Computed values

formula & space group & theory & refractive index n (λ → ∞) & electronic dielectric constant & optical constant n at 589 nm & optical birefringence (λ → ∞) & Δn(589 nm) & Abbe number (ν$_d$) \\
\hline
ErAcO$_3$ & Pnma & r2SCAN shifted to the HSE06 gap & 1.99 & 3.95 & 2.02 & 0.029 & 0.031 & 44 \\
C$_{13}$H$_{15}$NO$_5$ & P$\bar{1}$ & r2SCAN+rVV10 shifted to the HSE06 gap & 1.77 & 3.15 & 1.85 & 0.451 & 0.581 & 12 \\